First-principles data

Within DFT (r2SCAN), monoclinic NiCoZr₂ in P2₁/m ((001) biaxial strain, ε = -0.5%) (remark: without LO-TO splitting) is found to have a top zone-centre optical mode of 222 1/cm.
rhombohedral La₂NCl in R3̄m was studied in hybrid DFT (HSE06) (remark: without LO-TO splitting), where its top zone-centre optical mode equals 367 1/cm.
tetragonal Mn₃Ti₂Y in P4/mmm was studied in MACE-MPA-0 (machine-learned potential) (remark: without LO-TO splitting), where its top zone-centre optical mode equals 201 1/cm.
monoclinic ZrPbAg₂S₂Se₂ in C2 was studied in DFT (PBEsol) (remark: without LO-TO splitting), where its top zone-centre optical mode equals 347 1/cm.
C2F6S in P21/m (at 3 GPa) was studied in PET-MAD-S 1.6+D3(BJ) (machine-learned potential) (remark: without LO-TO splitting), where its top zone-centre optical mode equals 1808 1/cm.
Within SevenNet-0 (machine-learned potential), tetragonal ZnRh₂Cu in I4̄m2 (remark: without LO-TO splitting) is found to have a top zone-centre optical mode of 226 1/cm.
Within DFT (PBEsol), Ga3NAs2 in P3m1 (-1.2% biaxial strain in the (10-10) plane) (remark: without LO-TO splitting) is found to have a top zone-centre optical mode of 576 1/cm.
rhombohedral MgSe₂ in R3̄m was studied in DFT-LDA (remark: without LO-TO splitting), where its top zone-centre optical mode equals 275 1/cm.